Calculated properties

With DFT-LDA, we obtain for an As(Ge) center (4-fold site) in Sr2Ir4InGe3 (C222, no. 21) (1 in 9) a density of states within about 0.4 eV of the Fermi level of 0.466 states/eV per atom.

With optPBE-vdW, we obtain for Sn2Ge3 (I41) a density of states within about 0.4 eV of the Fermi level of 0.065 states/eV per atom.

Calculations on Fe substituting for W in D019 WIr3 (P63/mmc) (1 in 6) with DFT (PBEsol) yield a density of states within about 0.4 eV of the Fermi level of 0.558 states/eV per atom, a spin polarisation near the Fermi level of 1.84 %, a net spin moment of the cell of 4.314 μB and a largest spin moment on one atom of 3.075 μB.

Calculations on a neutral Pd vacancy in MoPd4 (I4/m) (30-atom cell) with DFT (r2SCAN) yield a density of states within about 0.4 eV of the Fermi level of 0.752 states/eV per atom.

With DFT (r2SCAN), we obtain for a Ca(Gd) center in Heusler GdPd2In (1 in 8) a density of states within about 0.4 eV of the Fermi level of 0.526 states/eV per atom, a spin polarisation near the Fermi level of 2.20 %, a net spin moment of the cell of 51.13 μB and a largest spin moment on one atom of 7.114 μB.

Calculations on a Na(Sr) center in Sr2Pt3Sn (R-3m, no. 166) (1 in 8) with DFT (PBEsol) yield a density of states within about 0.4 eV of the Fermi level of 0.432 states/eV per atom.

With DFT (PBEsol), we obtain for BaRhF6 (R-3m) a density of states within about 0.4 eV of the Fermi level of 0.636 states/eV per atom, a spin polarisation near the Fermi level of -57.83 % and a largest spin moment on one atom of 0.578 μB.

Calculations on Mg2Pd3Si (R-3m, no. 166) with vdW-DF3-opt1 yield a density of states within about 0.4 eV of the Fermi level of 0.262 states/eV per atom.

With DFT-LDA, we obtain for La3TiAlS7 (P63) a density of states within about 0.4 eV of the Fermi level of 0.324 states/eV per atom, a spin polarisation near the Fermi level of 45.03 % and a largest spin moment on one atom of 1.235 μB.

With r2SCAN+D3(BJ), we obtain for a Va(Ag) (q = 0) center (site 1 of 2) in Y4Ag3Ga (R-3m, no. 166) (32-atom cell) a density of states within about 0.4 eV of the Fermi level of 0.746 states/eV per atom.

Calculations on a Co(Ir) center in SrIrNi (Imma, no. 74) (1 in 12) with DFT (PBEsol) yield a density of states within about 0.4 eV of the Fermi level of 0.827 states/eV per atom, a spin polarisation near the Fermi level of -9.40 %, a net spin moment of the cell of 2.289 μB and a largest spin moment on one atom of 1.409 μB.

With DFT (PBEsol), we obtain for a neutral Mo vacancy (next to 1 Co, 10 Mo and 3 Ti) in TiMo6Co (C2/m) (24-atom cell) a density of states within about 0.4 eV of the Fermi level of 1.016 states/eV per atom, a spin polarisation near the Fermi level of -0.59 %, a net spin moment of the cell of 3.94 μB and a largest spin moment on one atom of 1.230 μB.